Calculated properties

formula & space group & case & functional & remark & calculated bandgap energy [eV] \\
\hline
Ge3SeTe2 & C2/m & at 3 GPa & r2SCAN meta-GGA & doubtful: the gap is so narrow that the bands may be crossed or inverted & 0.02 \\
indium monoselenide & - & two-dimensional crystal & DFT (PBEsol) & - & 1.69 \\